At the DFT (r2SCAN) level, an O vacancy with added Cl near the interface of amorphous SiO2 on amorphous InGaZnO4 (6.4 Å into the amorphous InGaZnO4 from interface 1) (remark: one site in one model; not checked against measurements) shows an Eb(Cl) at constant q = +1 (vs. free Cl atom, Eb > 0 means bound) of 3.90 eV.